LAK on r2SCAN geometries gives an O atom (bonded to 2 Ga and 1 Zn at 1.82 to 2.00 Å) in am-InGaZnO4 (defect-free, melt-quenched sample 2) (remark: such values missed their lab check; a learned potential made the glass) a nuclear quadrupole coupling constant C_Q of ¹⁷O of 4.01 MHz.